First-principles data

crystal & system & theory & remark & result \\
\hline
amorphous In-Ga oxide (In:Ga = 3:1) & O atom (bonded to 3 In and 1 Ga; 2.60 Å from the defect) at an O vacancy holding one H (charge -1; as H on metal; the missing O was bonded to 4 In; nearest metals In at 2.0 Å, In at 2.3 Å, In at 2.3 Å, In at 2.3 Å and In at 3.6 Å) & HSE06 on r2SCAN geometries & such values missed their lab check; a learned potential made the glass; it may ionize in a larger cell; metals trap two of the electrons, and in HSE06 such forms are almost never as stable as charge +1 & ¹⁷O C_Q 2.05 MHz \\
In-Zn-O in the amorphous phase (In:Zn at. ratio 5:1) & O atom (bonded to 3 In; 3.79 Å from the defect) at interstitial H (charge -1; as a hydroxyl; nearest metals Zn at 2.2 Å, In at 2.3 Å, In at 2.6 Å, In at 2.8 Å and In at 3.4 Å) & HSE06 on r2SCAN geometries & such values missed their lab check; a learned potential made the glass; it may ionize in a larger cell; metals trap two of the electrons, and in HSE06 such forms are almost never as stable as charge +1 & ¹⁷O C_Q 5.94 MHz \\
amorphous In-Zn oxide (In:Zn = 1:3) & O atom (bonded to 4 Zn; 2.73 Å from the defect) at an O vacancy with one H 3.0 Å away (charge -1; as H on metal; the missing O was bonded to 1 In and 3 Zn; the metals nearest to the vacant site are Zn at 1.4 Å, Zn at 1.5 Å, In at 2.1 Å, Zn at 2.5 Å and Zn at 3.2 Å) & r2SCAN & such values missed their lab check; a learned potential made the glass; it may ionize in a larger cell; metals trap two of the electrons, and in HSE06 such forms are almost never as stable as charge +1 & ¹⁷O C_Q 3.05 MHz; EFG tensor asymmetry 0.29 \\
amorphous In-Ga oxide (In:Ga = 1:1) & O atom (bonded to 2 In and 1 Ga; 3.64 Å from the defect) at interstitial H (charge +1; as a hydroxyl; nearest metals Ga at 2.4 Å, Ga at 2.5 Å, In at 2.6 Å, In at 2.6 Å and In at 2.7 Å) & HSE06 on r2SCAN geometries & such values missed their lab check; a learned potential made the glass; the sign means little, as η is near 1 & ¹⁷O C_Q 3.98 MHz \\
amorphous In-Ga-Zn-O (In:Ga:Zn = 5:1:6) & O atom (bonded to 1 Ga and 3 Zn; 3.88 Å from the defect) at interstitial H (charge -1; as H on metal; nearest metals Zn at 1.6 Å, Zn at 1.9 Å, In at 2.0 Å, Zn at 2.2 Å and In at 3.4 Å) & r2SCAN & such values missed their lab check; a learned potential made the glass; usually not the lowest form at this charge & ¹⁷O C_Q -3.87 MHz; EFG tensor asymmetry 0.55 \\
amorphous In-Ga oxide (In:Ga = 1:5) & O atom (bonded to 1 In and 2 Ga; 2.72 Å from the defect) at interstitial H (charge -1; as H on metal; nearest metals Ga at 1.5 Å, In at 2.2 Å, Ga at 2.7 Å, Ga at 3.1 Å and Ga at 3.2 Å) & r2SCAN & such values missed their lab check; a learned potential made the glass; usually not the lowest form at this charge & ¹⁷O C_Q -5.30 MHz; EFG tensor asymmetry 0.65 \\
In-Ga-O in the amorphous phase (In:Ga at. ratio 1:2) & O atom (bonded to 1 In and 2 Ga; 1.67 Å from the defect) at interstitial H (charge -1; as a hydroxyl; nearest metals Ga at 2.4 Å, In at 2.6 Å, Ga at 2.7 Å, Ga at 2.8 Å and Ga at 3.1 Å) & LAK on r2SCAN geometries & such values missed their lab check; a learned potential made the glass; metals trap two of the electrons, and in HSE06 such forms are almost never as stable as charge +1; includes a lasting rearrangement of the glass & ¹⁷O C_Q -3.64 MHz \\
amorphous In-Zn oxide (In:Zn = 2:1) & O atom (bonded to 1 In and 3 Zn at 1.93 to 2.27 Å), defect-free, quenched sample 8 & LAK on r2SCAN geometries & such values missed their lab check; a learned potential made the glass; the sign means little, as η is near 1 & ¹⁷O C_Q 1.89 MHz \\
In-Ga-O in the amorphous phase (In:Ga at. ratio 2:1) & O atom (bonded to 3 Ga at 1.89 to 2.01 Å), quenched, defect-free, sample ID 8 & LAK on r2SCAN geometries & such values missed their lab check; a learned potential made the glass & ¹⁷O C_Q 5.13 MHz \\
Ga-Zn-O in the amorphous phase (Ga:Zn at. ratio 2:1) & O atom (bonded to 2 Ga and 2 Zn; 2.73 Å from the defect) at an O vacancy holding one H (charge +1; as H on metal; the missing O was bonded to 2 Ga and 1 Zn; nearest metals Ga at 1.6 Å, Zn at 1.9 Å, Ga at 2.1 Å, Zn at 3.4 Å and Zn at 3.7 Å) & HSE06 on r2SCAN geometries & such values missed their lab check; a learned potential made the glass & ¹⁷O C_Q 5.74 MHz \\
Ga-Zn-O in the amorphous phase (Ga:Zn at. ratio 1:5) & O atom (bonded to 4 Zn; 3.42 Å from the defect) at interstitial H (charge +1; as a hydroxyl; nearest metals Zn at 2.3 Å, Zn at 2.3 Å, Zn at 2.4 Å, Zn at 2.6 Å and Zn at 2.9 Å) & HSE06 on r2SCAN geometries & such values missed their lab check; a learned potential made the glass & ¹⁷O C_Q 1.93 MHz \\
amorphous In-Zn oxide (In:Zn = 1:2) & O atom (bonded to 4 In at 2.06 to 2.25 Å), defect-free, quenched sample 6 & r2SCAN with semicore states & such values missed their lab check; a learned potential made the glass & ¹⁷O C_Q -2.80 MHz \\
amorphous Ga-Zn oxide (Ga:Zn = 1:2) & O atom (bonded to 1 Ga and 3 Zn at 1.93 to 2.06 Å), defect-free, quenched sample 4 & LAK on r2SCAN geometries & such values missed their lab check; a learned potential made the glass & ¹⁷O C_Q -1.90 MHz \\
amorphous In-Ga-Zn-O (In:Ga:Zn = 1:3:6) & O atom (bonded to 2 Ga and 1 Zn at 1.85 to 1.99 Å), quenched, defect-free, sample ID 7 & LAK on r2SCAN geometries & such values missed their lab check; a learned potential made the glass & ¹⁷O C_Q 5.51 MHz \\
Ga2O3 in the amorphous state & O atom (of a hydroxyl; neighbours Ga at 1.99 Å (which has 5 O), Ga at 2.04 Å (5 O), Ga at 2.04 Å (5 O); H at 1.011 Å; 1.01 Å from the defect) at interstitial H (charge -1; as a hydroxyl; nearest metals Ga at 2.4 Å, Ga at 2.5 Å, Ga at 2.6 Å, Ga at 2.6 Å and Ga at 2.9 Å) & r2SCAN & such values missed their lab check; a learned potential made the glass; metals trap two of the electrons; includes a lasting rearrangement of the glass & ¹⁷O C_Q -3.82 MHz; EFG tensor asymmetry 0.63 \\
amorphous In-Ga-Zn oxide (In:Ga:Zn = 1:1:4) & O atom (bonded to 1 Ga and 2 Zn; 3.42 Å from the defect) at an O vacancy (charge +2; the missing O was bonded to 1 In, 1 Ga and 2 Zn; nearest metals Zn at 2.1 Å, Zn at 2.3 Å, Ga at 2.3 Å, In at 2.6 Å and Ga at 2.9 Å) & HSE06 on r2SCAN geometries & such values missed their lab check; a learned potential made the glass & ¹⁷O C_Q 4.83 MHz \\
amorphous In-Ga-Zn oxide (In:Ga:Zn = 1:2:1) & O atom (bonded to 1 In and 2 Ga at 1.84 to 2.15 Å), defect-free, quenched sample 6 & r2SCAN with semicore states & such values missed their lab check; a learned potential made the glass & ¹⁷O C_Q 4.19 MHz \\
amorphous In-Ga-Zn-O (In:Ga:Zn = 4:1:1) & O atom (bonded to 4 In; 2.55 Å from the defect) at interstitial H (charge -1; as a hydroxyl; nearest metals In at 2.4 Å, Ga at 2.5 Å, In at 2.5 Å, In at 2.6 Å and Zn at 2.7 Å) & HSE06 on r2SCAN geometries & such values missed their lab check; a learned potential made the glass; it may ionize in a larger cell; metals trap two of the electrons, and in HSE06 such forms are almost never as stable as charge +1; includes a lasting rearrangement of the glass & ¹⁷O C_Q 3.07 MHz \\
Ga-Zn-O in the amorphous phase (Ga:Zn at. ratio 1:1) & O atom (bonded to 2 Ga and 1 Zn; 3.07 Å from the defect) at an O vacancy (charge 0; the missing O was bonded to 2 Ga and 1 Zn; nearest metals Ga at 1.2 Å, Ga at 1.7 Å, Zn at 2.7 Å, Ga at 3.1 Å and Zn at 3.3 Å) & HSE06 on r2SCAN geometries & such values missed their lab check; a learned potential made the glass & ¹⁷O C_Q 4.97 MHz \\
amorphous In-Ga-Zn-O (In:Ga:Zn = 2:1:1) & O atom (bonded to 3 In; 3.60 Å from the defect) at an O vacancy holding two H (charge 0; as two H on metals; the missing O was bonded to 3 In; nearest metals In at 1.9 Å, In at 2.1 Å, In at 2.3 Å, In at 3.1 Å and Ga at 3.4 Å) & LAK on r2SCAN geometries & such values missed their lab check; a learned potential made the glass & ¹⁷O C_Q 3.77 MHz \\
amorphous In-Ga-Zn-O (In:Ga:Zn = 1:1:2) & O atom (bonded to 1 In, 1 Ga and 1 Zn; 2.44 Å from the defect) at an O vacancy with one H 2.1 Å away (charge -1; as H on metal; the missing O was bonded to 2 Ga and 1 Zn; the metals nearest to the vacant site are Ga at 1.4 Å, Ga at 1.4 Å, Zn at 2.1 Å, In at 3.1 Å and Zn at 3.1 Å) & LAK on r2SCAN geometries & such values missed their lab check; a learned potential made the glass; metals trap two of the electrons, and in HSE06 such forms are almost never as stable as charge +1 & ¹⁷O C_Q 4.85 MHz \\
amorphous In2O3 & O atom (bonded to 4 In; 2.70 Å from the defect) at an O vacancy (charge 0; the missing O was bonded to 4 In; nearest metals In at 1.9 Å, In at 2.0 Å, In at 2.4 Å, In at 2.5 Å and In at 3.6 Å) & HSE06 on r2SCAN geometries & such values missed their lab check; a learned potential made the glass; it may ionize in a larger cell & ¹⁷O C_Q -2.20 MHz \\
amorphous In-Ga-Zn oxide (In:Ga:Zn = 2:1:2) & O atom (bonded to 2 In and 1 Zn at 1.91 to 2.08 Å), defect-free, quenched sample 5 & LAK on r2SCAN geometries & such values missed their lab check; a learned potential made the glass & ¹⁷O C_Q 4.43 MHz \\
amorphous In-Ga-Zn oxide (In:Ga:Zn = 3:1:1) & O atom (bonded to 2 In and 1 Zn; to 2 In and 2 Zn without the defect; 3.19 Å from the defect) at an O vacancy (charge +2; the missing O was bonded to 2 In and 2 Zn; nearest metals Zn at 2.1 Å, In at 2.2 Å, In at 2.4 Å, Zn at 3.1 Å and In at 3.8 Å) & r2SCAN & such values missed their lab check; a learned potential made the glass & ¹⁷O C_Q 4.20 MHz; EFG tensor asymmetry 0.35 \\